A neutral Rh-on-Sn antisite in LuRhSn (space group P31m) (27-atom cell) was studied in r2SCAN, where its maximum change in position of a host atom equals 0.267 Å.
The neutral point defect N(i) in LaPd6Cu6 (space group C2/m) (cell size N_atoms = 26) was studied in r2SCAN, where its maximum change in position of a host atom equals 0.374 Å.
The neutral point defect B(i) in Ir7Si (space group Fm-3m) (cell size N_atoms = 32) was studied in r2SCAN, where its maximum change in position of a host atom equals 0.582 Å.
Within r2SCAN, a neutral Sb interstitial in Sn6Sb2TeSe3 (space group P-1) (36-atom cell) is found to have a maximum change in position of a host atom of 0.752 Å.